First-principles data

BeTe in Fm-3m; hybrid DFT (HSE06) (remark: doubtful: it includes the strain energy of another functional's geometry); energy difference ΔE with respect to the zincblende phase 582.8 meV/atom
AlSb in P4₂/mnm, no. 136; r²SCAN+D3(BJ) (remark: doubtful: it includes the strain energy of another functional's geometry); energy difference ΔE with respect to the zincblende phase 86.48 meV/atom
wurtzite CdSe in P63mc; DFT (PBEsol); energy difference ΔE with respect to the zincblende phase 1.06 meV/atom
ordered Si₀.₅Ge₀.₅ in Pmma, no. 51; DFT (r2SCAN); energy difference ΔE with respect to the zincblende phase -3.49 meV/atom
cinnabar (HgS); vdW-DF-C09; energy difference ΔE with respect to the zincblende phase -64.46 meV/atom
wurtzite BP in P6₃mc, no. 186; PET-OMAD-S (machine-learned potential); energy difference ΔE with respect to the zincblende phase 14.22 meV/atom